DFT results

Crystal, Space group, System, Method, Remark, Result
interstitial H in amorphous In-Ga-Zn oxide (In:Ga:Zn = 1:1:4), -, "charge -1, as a hydroxyl whose O is bonded to Zn at 2.06 Å, In at 2.27 Å, In at 2.34 Å, with the next O 2.62 Å from H", r2SCAN, a learned potential made the glass; this method's wavenumbers just missed their lab check, O-H stretching mode frequency (harmonic) 3690 cm⁻¹; interatomic distance of the O–H bond 0.968 Å; net Bader charge of H 0.55 e
Mn adatom on a free-standing 1T-SnS₂ monolayer containing a single top-layer S vacancy, -, -, HSE06+rVV10 on r²SCAN+rVV10 geometries, the same calculation in r2SCAN+rVV10 missed its lab check; a lower state that displaces an atom of the sheet isn't counted, "binding strength at the deepest site, measured from the isolated atom (positive if bound) 3.90 eV; most favorable site energy, adatom on the perfect sheet as reference -1.07 eV"
reaction Ru(CH2CHCH2)2(cod)(g) + 6 HCHO(g) → Ru(s) + 7 C2H2(g) + 6 CO(g) + 10 H2(g), -, "cod: 1,5-cyclooctadiene", CCSD(T) with measured sublimation enthalpies, -, heat of reaction at 298 K (ΔH) 14.46 eV
amorphous oxide with a metal composition of In:Ga:Zn = 1:1:2, -, "O atom (neighbours Zn at 2.00 Å (which has 4 O), In at 2.17 Å (5 O), In at 2.27 Å (5 O), In at 2.28 Å (5 O); 2.82 Å from the defect) at an O vacancy (charge +2; the missing O was bonded to 1 In, 1 Ga and 2 Zn; nearest metals Zn at 1.8 Å, In at 2.3 Å, Zn at 2.5 Å, Zn at 3.0 Å and Ga at 3.1 Å)", HSE06 on r²SCAN geometries, such values missed their lab check; a learned potential made the glass; includes a lasting rearrangement of the glass, C_Q(¹⁷O) -3.04 MHz; asymmetry parameter η of the electric field gradient tensor 0.74
gas-phase reaction Ti(NMe2)3 → Ti(NMe2)2 + NMe2, -, -, ωB97M(2)//PBE0-D3(BJ), not checked against measurements, DH_298 (bond dissociation enthalpy) 357.2 kJ/mol
the reaction Ni(CH2CHCH2)(Cp)* → Ni(CH2CCH2)(Cp)* + H* on Ni-terminated δ-Ni2Si(100) (axes b < a < c), -, -, r²SCAN+rVV10//rev-vdW-DF2, "the same calculation in rev-vdW-DF2 missed its lab check; the barrier may be too low, as DFT didn't follow the whole path; DFT didn't follow the whole path", Ea from the adsorbed reactant 1.52 eV; TS energy vs. gas-phase reactant -2.04 eV
clean (100) surface of TiN, -, "reaction HfCl4 → HfCl3* + Cl* at a full inhibitor layer of aniline (bound by aniline → C6H6N* + ½ H2; 4.5 per nm²), less one molecule per cell,, supercell area 1.78 nm², p_gas = 10 Pa", transition-state theory on optB88-vdW//r²SCAN+rVV10, "not checked against measurements; from a constrained structure, not a true saddle; the top may be a constrained point on the way into the layer; with estimated vibrations", "log10(r_net / s⁻¹) per site at 150 °C, competing reactions neglected 2.3; log10(r_net / s⁻¹) per site at 250 °C, competing reactions neglected 1.9; log10(r_net / s⁻¹) per site at 350 °C, competing reactions neglected 1.7"
the reaction 11/6 TiSi2(s) + Ti(N(CH3)2)2Cl2(g) → 11/3 SiC(s) + 1/3 TiC(s) + 2 TiN(s) + 1/2 TiCl4(g) + 6 H2(g), -, -, optB88-vdW//rev-vdW-DF2, "this method missed its lab check, putting depositions too far uphill", electronic contribution to the reaction energy -4.66 eV; ΔG at 200 °C with each gas at 1 bar -8.53 eV; ΔG at 300 °C with each gas at 1 bar -9.05 eV; ΔG at 400 °C with each gas at 1 bar -9.59 eV
"SiHI₃* → SiHI₂* + I* step on the Si-terminated RhSi(011) slab (MnP prototype, axes b < a < c)", -, -, RPBE//rev-vdW-DF2, "no saddle was found on the path; the reactant is unbound in this method, so this means little; the top lies below the separated reactants or products", "barrier along the proposed path, relative to the adsorbed reactant -0.24 eV"
amorphous oxide with a metal composition of In:Ga:Zn = 5:1:3, -, "O atom (bonded to 1 In and 3 Zn; 2.76 Å from the defect) at an O vacancy (charge +2; the missing O was bonded to 1 In, 1 Ga and 2 Zn; nearest metals Zn at 2.0 Å, Zn at 2.3 Å, In at 2.6 Å, Ga at 2.9 Å and Ga at 3.2 Å)", r2SCAN, such values missed their lab check; a learned potential made the glass; includes a lasting rearrangement of the glass, C_Q(¹⁷O) -2.72 MHz; asymmetry parameter η of the electric field gradient tensor 0.09
the gas-phase dissociative electron attachment e⁻ + Mo(EtCp)(NO) → Mo(NO) + EtCp⁻, -, -, PBE0-D3(BJ)//ωB97X-D3(BJ), not checked against measurements; a ground state's spin is unsure, thermochemical threshold at 0 K 1.90 eV
the reaction Pt(CH3)(CO)2* → Pt(CH3)(CO)* + CO* on Si-terminated PtSi(011) (axes b < a < c), -, -, RPBE//rev-vdW-DF2, this method puts whole depositions too far uphill; a pose with a barely broken bond is lower, reaction energy with each species adsorbed separately -0.17 eV
bare W(110) surface, -, "tetrakis(ethylmethylamido)hafnium adsorbed on a full inhibitor layer of (dimethylamino)trimethylsilane (bound by SiMe3(NMe2) → SiC5H14N* + ½ H2; 2.0 per nm²), less one molecule per cell,, in-plane cell area 1.48 nm²", r²SCAN+rVV10, not checked against measurements, non-dissociative adsorption energy (negative if bound) -2.15 eV
gas-phase WOCl₄ + SiH₃ abstraction product complex before separation into WOCl₃ and SiH₃Cl, -, doublet spin state, ωB97X-D3(BJ), -, "S_rel (298 K, 1 bar, separated reactants as zero) -132.0 J/(mol K); Hirshfeld group charge Q of the atoms originating from the first reactant -0.21 e; spin density summed over the first reactant's atoms 0.99"
pristine Mo(110), -, "N atom (bonded to H and 2 C, and to Mo of the surface) of intact adsorbed HNMe2, areal coverage of 0.89 per square nanometer", RPBE ΔSCF on r²SCAN+rVV10 geometries, not checked against measurements, "core-level N 1s binding-energy shift (relative to N bonded to H and 2 C in gaseous HNMe2, after adding the adsorbate-free surface's work function) -0.31 eV"
rutile SnO₂, No. 136, "N-vacancy pair (N_O–Va_O), charge +2, spin 1/2, about C2v symmetry, nucleus: O with 3 Sn at 2.04 to 2.11 Å, 2.85 Å from the atom with the most spin, mean of 4 alike", PBEsol on HSE06 geometries, -, "Fermi contact hyperfine coupling a_iso of ¹⁷O 0.22 MHz; axial component of the ¹⁷O hyperfine tensor, (A∥ − A_iso)/2 -4.96 MHz; CQ(¹⁷O) 6.26 MHz; net unpaired spin inside the atomic Voronoi polyhedron 0.026 electrons"
clean Ge(001)-(2×1) apart from the reaction site, -, "reaction Cl* + H* → HCl(g) (recombinative desorption) at the two atoms of one dimer (Ge-Cl and Si-H), in-plane supercell area 2.56 nm²", r²SCAN+rVV10, not checked against measurements, "reaction energy ΔEr to the isolated products 2.30 eV; ΔE_rxn (adsorbed products, before desorption) 2.06 eV; desorption energy of the gaseous product 0.24 eV"
amorphous-phase In₂O₃, -, "O atom (bonded to 4 In; 3.16 Å from the defect) at an O vacancy holding one H (charge +1; as H on metal; the missing O was bonded to 4 In; nearest metals In at 2.2 Å, In at 2.2 Å, In at 2.4 Å, In at 2.6 Å and In at 3.6 Å)", r2SCAN, such values missed their lab check; a learned potential made the glass; includes a lasting rearrangement of the glass, C_Q(¹⁷O) -2.12 MHz; asymmetry parameter η of the electric field gradient tensor 0.34
non-crystalline SiO₂ with 4.1 surface OH groups per square nanometer, -, "reaction O-H* + Si(NCO)4 → O-Si(NCO)3* + HNCO, in-plane cell area 1.45 nm²", rev-vdW-DF2//r²SCAN+rVV10, r2SCAN+rVV10 missed its lab check on barriers; one patch of a glass that a learned potential made; the slab has a lower form, saddle-point energy relative to the isolated reactants 0.32 eV
the reaction Sc(C2H5)Cl2* + H* → ScCl2* + C2H6* on Al/Sc-terminated Al3Sc(111), -, -, rev-vdW-DF2, -, "transition-state Sc–C bond length for the bond being broken 3.78 Å; transition-state C–H distance for the bond being formed 1.78 Å; imaginary frequency of the transition state (magnitude, rigid slab) 730 cm⁻¹; q_Bader(ads) at the TS -0.96 e; ZPE correction to Ea,fwd -0.06 eV"
model of the nitrided Si(001)–SiO₂ interface, -, added F atom (bonded to 1 Si at 1.58 Å; 5.1 Å into the amorphous SiO2 from the interface) at a Si dangling bond (backed by three O) with added F (charge 0; 5.6 Å into the amorphous SiO2 from the interface) in a stack, HSE06 ΔSCF, atoms' shifts narrowly missed their lab check; one small model of the interface, "F 1s binding energy relative to the Si valence band maximum, calibrated to one experimental peak 686.29 eV"
OH-terminated a-InGaZnO₄ (rearranged) after substitution of F for 3.4 OH per nm², -, "removal of one surface atom as GaF3(g), 1.16 nm² slab cell", r²SCAN+rVV10, not checked against measurements; an upper bound; one patch of a glass that a learned potential made, "lowest-energy removal cost among the sites examined, any ligands taken off the surface 6.82 eV"
the gas-phase reaction Ru(C2H5)Cp(CO) + SiH(OSiH3)3 → RuH(Si(OSiH3)3)(C2H5)Cp(CO), -, second reactant: a molecular model of a hydride; surface modeled: silica, r²SCAN-D4//ωB97X-D3(BJ), not checked against measurements, activation enthalpy ΔH‡ at 298 K for the singlet pathway from isolated reactants 32.4 kJ/mol
"hydroxylated m-ZrO₂(1̄11), bridging OH coverage 4.5 nm⁻²", -, "tricarbonyl(trimethylenemethane)ruthenium adsorbed on a full inhibitor layer of (dimethylamino)trimethylsilane (bound by SiMe3(NMe2) + H* → SiC3H9* + C2H7N; 3.0 per nm²), supercell area 1.33 nm², p_gas = 10 Pa", transition-state theory on r²SCAN+rVV10, not checked against measurements; with estimated vibrations, "log10 of the fractional coverage of physisorbed or chemisorbed intact molecules in equilibrium with the gas at 250 °C, not counting reactions -10.1"
WSi2, -, "(3 2 -1) surface, C11b structure, unreconstructed, vicinal to (110), third lowest-energy edge termination in PBEsol at midway chemical potentials, whose least coordinated atom is W with 5 neighbours, with 1 fewer Si atom per period than the crystal and its terraces would have", r²SCAN+rVV10 on rescaled PBEsol geometries, not checked against measurements, specific surface energy (chemical potentials midway between the pure elements' limits) 3.31 J/m^2
gas-phase reaction Se(tBu)2 → Se(tBu) + tBu, -, -, a collision-limit estimate on ωB97M(2)//PBE0-D3(BJ), not checked against measurements, log10 of the upper-bound first-order rate constant (s⁻¹) in the high-pressure limit at 200 °C -6.5; log10 of the upper-bound first-order rate constant (s⁻¹) in the high-pressure limit at 300 °C -1.8; log10 of the upper-bound first-order rate constant (s⁻¹) in the high-pressure limit at 400 °C 1.5
gaseous Al2(C5H10N)2H4 in the saturated vapor over solid Al2(C5H10N)2H4 (C5H10N has SMILES C1CC[N-]CC1), -, "molecular solid, P21/c, 2 f.u. per primitive cell", r²SCAN-D4//rev-vdW-DF2, "the same calculation in rev-vdW-DF2 missed its lab check on differences between like compounds; melting and decomposition are ignored; this method overstates metal-organics' vapor pressures, on average over tenfold; a very soft mode may overstate the entropy and pressure", equilibrium mole fraction at the temperature corresponding to a vapor pressure of 1 mmHg 1
monoclinic HfO₂, No. 14, "Ru at the Hf position (Ru_Hf), charge -2, atom: Hf with 7 O at 1.97 to 2.28 Å, 3.9 Å from the defect", HSE06 ΔSCF on r²SCAN geometries, "such values missed their lab check, which had only other elements; the frozen core may make Hf's shifts 10 to 20% too large", binding-energy shift of the Hf 4f photoemission peak from its position in the defect-free material -0.71 eV
amorphous ternary oxide containing indium and zinc in a mole ratio of 1 to 3, -, "In atom (bonded to 6 O; 2.81 Å from the defect) at an O vacancy holding two H (charge +2; as one H on metal and a hydroxyl; the missing O was bonded to 2 In and 2 Zn; nearest metals Zn at 1.8 Å, Zn at 2.3 Å, In at 2.5 Å, In at 2.6 Å and Zn at 2.8 Å)", r2SCAN, "such values missed their lab check, which had only other elements; a learned potential made the glass", quadrupole coupling constant C_Q of ¹¹⁵In -198 MHz; asymmetry parameter η of the electric field gradient tensor 0.86
gaseous TiCp(NMe2)3, -, name: (cyclopentadienyl)tris(dimethylamido)titanium, ωB97X-D3(BJ), -, smallest angle subtended at titanium by two bonded nitrogen atoms 102 degrees; largest ∠N–Ti–N 103 degrees
4H-SiC, P63mc, "interstitial Ni, net spin 1 μB at charge +1 and 0 μB at charge 0", r²SCAN + one-dimensional multiphonon theory with HSE06 coupling, "near or past the s-wave limit, so it only shows fast capture; such values missed their lab check badly, and real capture can be far faster", "hole trapping cross-section at 300 K, direct multiphonon mechanism, trap charge 0 before capture 2.7e-14 cm²"
"Zn/θ-TaN(0001) (single adatom, clean Ta-terminated surface)", -, -, r²SCAN+rVV10, this method missed its lab check on barriers; the slab's magnetism may be an artefact, Ea for hopping along the fast-diffusion direction 0.259 eV